First-principles data

[rev-vdW-DF2] bilayer of MoSSe (S-Mo-Se from the bottom) on MoSSe (Se-Mo-S from the bottom) sliding from AbA BcB to AbA CaC stacking, ε_biaxial = +4%, registry given bottom first, anions in caps (remark: the same calculation in r2SCAN+rVV10 missed its lab check; sensitive to the choice of valence shells): shear domain-wall width w from the Frenkel-Kontorova (FK) model = 3.20 nm
[r2SCAN+rVV10] parallel MoSi2N4 bilayer with the top layer sliding from AbBcBbA BcCaCcB to AbBcBbA CaAbAaC stacking, ε_biaxial = +4%, registry given bottom first, anions in caps (remark: this method missed its lab check): shear domain-wall width w from the Frenkel-Kontorova (FK) model = 6.13 nm